First-principles data

Compound & Theory & Newly formed Ta–S bond distance in product 1 [Å] & First-product Mayer bond order for the newly created Ta–S bond & Hirshfeld charge q(Ta) in the first product [e] & Newly formed H–I bond distance in product 2 [Å] & Mayer bond order of the second product's new hydrogen–iodine bond \\
\hline
reaction of TaI$_5$ with CH$_3$SH to form Ta(CH$_3$S)I$_4$ and HI in the gas phase & ωB97X-D3(BJ) & 2.34 & 1.32 & 0.35 & 1.61 & 0.99 \\